DFT results

Formula  Space group  Case  Functional  Remark  Result  experiment
ZrMo2C3  P63/mmc  -  DFT-LDA  -  bulk modulus 335 GPa  -
GeV2MoO10  P4/n  -  r²SCAN+U  -  crystal density 4.06 g/cm^3; formation energy with respect to competing phases 29 meV/atom  -
As4S4  C2/c  P on S's site  r²SCAN+rVV10, against HSE06's band edges  -  ionization energy of the deepest defect level, measured from the nearer band edge 1.05 eV; defect donor level below the conduction band edge 1.84 eV; acceptor energy level E_A measured from the top of the valence band 1.05 eV; classical barrier for nonradiative carrier capture 0.61 eV; acceptor PL peak energy 0.95 eV  -
Hf2HgBBi2  C2/m  -  GGA-PBEsol  -  magnetic moment per atom 0.00 μ_B/atom  -
CaPb2WO6  P21/c  -  r²SCAN+rVV10  -  crystal density 8.74 g/cm^3; atomization energy per atom 5.61 eV atom⁻¹  -
Bi2O2S  Pnnm  (031) facet  r²SCAN+rVV10  -  γ_surf 0.69 J m-2  -
orthorhombic RbClO4  -  -  HSE06 hybrid DFT  -  calculated energy gap 8.00 eV  -
Mg4HfTi3N8  C2/m  -  r²SCAN+rVV10  -  V/N 10.1 A^3/atom  -
Co2Al2Ge  P-3m1  (02-21) facet, NM calculation  r2SCAN meta-GGA  -  vacuum work function 4.48 eV  -
ordered Hf0.5Zr0.5I4  P2  -  r2SCAN meta-GGA  -  bulk modulus 6 GPa  -
Co18Ge17B  Imm2  -  r2SCAN meta-GGA  -  magnetic moment per atom 0.00 μ_B/atom  -
CdBe2Se3  Cmc21  -  HSE06 hybrid DFT  -  calculated energy gap 3.41 eV  -
Cs3Li2CuSeS2  P21/m  -  HSE06 hybrid DFT  -  calculated minimum direct band gap 3.18 eV; calculated energy gap including spin-orbit interaction 3.11 eV  -
RbSc3Te5  C2/m  -  r²SCAN+rVV10  -  enthalpy of formation -1.47 eV atom⁻¹  -
Pt4Ag3Au5  P-62m  -  r2SCAN meta-GGA  -  bulk modulus 174 GPa  -
Cu2Ga2Si3P4S4  P-4  -  derived from a search for surface states (r²SCAN)  -  semi-local surface gap normalised to the bulk value, E_g,surf/E_g,bulk 100 %  -
anti-CdI2-type Ti2O  P-3m1  -  DFT-LDA  -  crystal density 5.35 g/cm^3; formation energy with respect to competing phases 53 meV/atom; density of states at the Fermi energy 0.35 per eV per atom  density 5 g/cm³ (hexagonal, X-ray density)
PbHf6Ta2Sb4S24  P-31m  -  r2SCAN meta-GGA  -  enthalpy of formation -1.16 eV atom⁻¹  -
vaterite-type DyBO3  C2/c  -  r2SCAN meta-GGA  4f levels left out  calculated energy gap 6.07 eV  -
Ba2CdAs2  Pnma  -  HSE06 hybrid DFT  -  calculated minimum direct band gap 0.91 eV  -
Sr3Mg8Rh4  Fm-3m  (210) surface  r2SCAN meta-GGA  perhaps lowered by a distortion  γ_surf 0.78 J m-2  -
Sr2C3  C2/m  (010) facet  the study of adsorption in HSE06 (starting from r²SCAN's structures)  -  E_ad of O using HSE06 -0.21 eV; E_ad of S using HSE06 -1.50 eV; E_ads(O) − E_ads(S) (HSE06) 1.29 eV  -
ZnTiN2  Cc  -  r²SCAN+rVV10  -  modulus of elasticity in shear 59 GPa; Young's modulus E 159 GPa  -
ScNi5  F-43m  -  r2SCAN meta-GGA  -  magnetic moment per atom 0.38 μ_B/atom  -
Ni5Cu2Zn6  I-43m  (110) surface, no spin  r2SCAN meta-GGA  -  vacuum work function 4.61 eV  -
CuNbF8  P-1  -  r²SCAN+rVV10  -  modulus of elasticity in shear 15 GPa; Young's modulus E 37 GPa  -
NbTe2I2  P-1  interstitial H (H_i)  the study of a defect (r²SCAN+rVV10, against HSE06's band edges)  -  mid-gap defect formation energy in the most favourable chemical-potential limit 1.63 eV; ΔE_form(H_i, q = +1) at the VBM 1.45 eV  -
ordered BeSe0.25S0.75  P-43m  -  evGW0 from r²SCAN  -  evGW0 direct band gap 4.49 eV  -
Ba2Pd3Ag14  R-3m  (10-10) facet  r2SCAN meta-GGA  -  γ_surf 0.95 J m-2  -
MgCrN2  P63/mmc  -  r2SCAN meta-GGA  -  modulus of elasticity in shear 196 GPa; Young's modulus E 448 GPa  -
Sr7Ru12O36(O2)2  P-1  -  r2SCAN meta-GGA  -  crystal density 4.96 g/cm^3; formation energy with respect to competing phases 23 meV/atom; atomization energy per atom 5.04 eV atom⁻¹  -
Mg3ZnSc8Se16  P-4m2  -  r2SCAN meta-GGA  -  V/N 24.6 A^3/atom  -